Q: What does LAK give for diamond-cubic Ge (Fd-3m, #227) (+1.5% biaxial strain in the (001) plane, other dimensions held)?
A: The strain energy E_s is 5.030 meV/atom and the mean in-plane normal stress in the tension-positive convention is 2.103 GPa.